Calculated properties

Within MS0, Au_Ir in Sr2CaLaIr in P4/mmm, #123 (site fraction 1/6) (remark: doubtful: it includes the strain energy of another functional's geometry) is found to have a substitution energy of -0.97 eV. N_O (site 2 of 8) in SnGeSi2O8 in Pm, #6 (doped with 6.25% nitrogen) was studied in LDA, where its net μ_spin per cell equals 1 μ_B and its maximum atom-resolved spin moment equals 0.291 μ_B. Within SG4, a neutral Al-on-As antisite (site 5 of 7) in In3Ga3AlAs7 in P1 (28-atom cell) is found to have a theoretical highest occupied to lowest unoccupied eigenvalue gap of 0.000 eV. Within HISS, a (100)-oriented TiTa2Nb2 surface in C2/m, #12 (film 20.0 angstroms in thickness) is found to have a theoretical electronic band gap of 0.00 eV. A thin (001)-oriented layer of Ta2Pt4Ni3 (approximately 8 Å thick, indexed in the ordered unit cell, with Cu on the outermost Ni sites) was studied in PBEsol, where its near-Fermi-level density of states (DOS, window half-width ≈ 0.2 eV) equals 0.819 states/eV per atom. Within HLE17, WMoSe2Te2 in P-3m1, #164 is found to have a theoretical largest gap near EF of 0.443 eV and a theoretical highest occupied to lowest unoccupied eigenvalue gap of 0.443 eV. Within PBEsol, V_Zr^{0} (next to 1 Hf, 12 Zn and 3 Zr) in HfZr2NbZn8 in Cm, #8 (pure-element reservoirs, 36-atom supercell) is found to have an energy of formation of 1.85 eV. a (001)-oriented CoNiInSb surface in P2_1, #4 (film 15.3 angstroms in thickness) was studied in HSE06, where its near-Fermi-level density of states (DOS, window half-width ≈ 0.2 eV) equals 0.298 states/eV per atom. Within TPSS, ordered In0.5Al0.5Ag3 in P4/mmm, #123 is found to have a near-Fermi-level density of states (DOS, window half-width ≈ 0.4 eV) of 0.289 states/eV per atom. Within HSE06, K2SrThS4 in P2/m, #10 is found to have a theoretical largest gap near EF of 3.275 eV and a theoretical highest occupied to lowest unoccupied eigenvalue gap of 3.275 eV. Within EV93, BaCu2P2 in P4/nmm, #129 is found to have a near-Fermi-level density of states (DOS, window half-width ≈ 0.2 eV) of 0.410 states/eV per atom. Within AM05, As_i^{0} in Sc5As3 in P6_3/mcm, #193 (calculated in a cell of 32 atoms) is found to have a near-Fermi-level density of states (DOS, window half-width ≈ 0.4 eV) of 0.755 states/eV per atom. Within SevenNet-l3i5 (machine-learned potential), a (11-20)-oriented Sc4InGaN2 surface in P-6m2, #187 (film 8.0 angstroms in thickness) is found to have a surface energy per unit area of 0.94 J/m². Within r2SCAN+SOC, Pb_Ca in CaCuBN in P4/nmm, #129 (site fraction 1/8) is found to have a substitution energy of 4.81 eV. Within r2SCAN+SOC, V_Sn^{0} (site 4 of 4) in ordered SnS1.75Te0.25 in Pm, #6 (calculated in a cell of 24 atoms) is found to have a near-Fermi-level density of states (DOS, window half-width ≈ 0.4 eV) of 0.049 states/eV per atom. Within r2SCAN, Ni_Co^{0} in Rb2Co2NiS4 in Fmmm, #69 (calculated in a cell of 36 atoms) is found to have a mean radial shift ⟨Δr⟩ of the defect's first neighbours (negative if inward) of -0.004 Å and a largest host-atom relaxation distance of 0.035 Å. The (110) surface of Ta5Rh4Pt in P4/mmm (4.0 Å film) was studied in HSE06, where its theoretical electronic band gap equals 0.00 eV. Within HSE06, a (110)-oriented Mg4La2AuAg surface in Amm2, #38 (film 6.0 angstroms in thickness) (remark: doubtful) is found to have a near-Fermi-level density of states (DOS, window half-width ≈ 0.2 eV) of 0.621 states/eV per atom. Within SCAN+rVV10, V_Sn^{0} (site 3 of 3) in ordered Sn0.3125Ge0.6875 in P-4m2, #115 (32-atom supercell, Sn-rich conditions) (remark: doubtful: it includes the strain energy of another functional's geometry) is found to have an energy of formation of 1.79 eV. Cr_i^{0} in K2NaCrH6 in Fm-3m, #225 (calculated in a cell of 30 atoms) was studied in PBEsol (remark: doubtful: the cell, or its vacuum, may be too small for this result), where its net μ_spin per cell equals 13.05 μ_B. MgNi5 in Cmmm, #65 was studied in PET-OMat-S (machine-learned potential), where its formation energy per atom equals -0.05 eV atom⁻¹. a (10-10)-oriented Ba2LaAg6 surface in P6/mmm, #191 (film 14.4 angstroms in thickness) was studied in r2SCAN, where its average distance from each atom to its closest neighbor equals 2.954 Å, its slab thickness d between the centres of the outermost atoms equals 11.94 Å and its shortest nearest-neighbor distance equals 2.687 Å. A neutral O vacancy (6-fold site) in SrTcO3 in Imma (30-atom cell) was studied in HSE12s, where its near-Fermi-level density of states (DOS, window half-width ≈ 0.4 eV) equals 0.364 states/eV per atom. ScFeIrRh in F-43m was studied in PBEsol, where its formation energy per atom equals -0.42 eV atom⁻¹. Within BEEF-vdW, As_Te (site 4 of 5) in ordered Cd0.4Zn0.6Te in R3m, #160 (site fraction 1/20) (remark: doubtful: it includes the strain energy of another functional's geometry) is found to have a substitution energy of 1.30 eV. Within SevenNet-l3i5 (machine-learned potential), Co_Ni in L10 NiCu (site fraction 1/16) is found to have a substitution energy of 0.13 eV. Ti4NiCu in P4/mmm, #123 was studied in MS-PBEl, where its near-Fermi-level density of states (DOS, window half-width ≈ 0.4 eV) equals 0.746 states/eV per atom. V_Nb^{0} (site 2 of 3) in Nb10Si7 in P-31m, #162 (34-atom supercell, Nb-rich conditions) was studied in HSE06 (remark: doubtful: it includes the strain energy of another functional's geometry), where its energy of formation equals 2.71 eV. Within r2SCAN, a thin (010)-oriented layer of IrAsTe (thickness t ≈ 12 Å) is found to have an EA of 4.43 eV. Within PBEsol, ZrMnGe2 in P4/nmm is found to have a magnetization M of 0.49 μB/atom. Within HSE06, MnFe2PtNi2 in P4mm (remark: not the ground state; doubtful: the cells may be in different spin or electronic states, so their differences needn't come from the stated change) is found to have a near-Fermi-level density of states (DOS, window half-width ≈ 0.2 eV) of 0.330 states/eV per atom, an electron spin polarization in an energy window around EF of -30.46 % and a maximum atom-resolved spin moment of 4.028 μ_B. PdSiS3 in C2/m was studied in r2SCAN+rVV10, where its avg. distance from Pd to its 4 NNs equals 2.334 Å.